{"compound": "rhombohedral TiTa₂Nb₂N₅", "space_group": "No. 160", "system": "pressure: 12 GPa", "method": "DFT-PBE", "volume [Å³ per atom]": 10.2}
{"compound": "monoclinic ordered Sn₀.₅Si₀.₅O₂", "space_group": "No. 12", "method": "DFT-PBE", "remark": "doubtful: it includes the strain energy of another functional's geometry", "formation energy [eV per atom]": -1.78}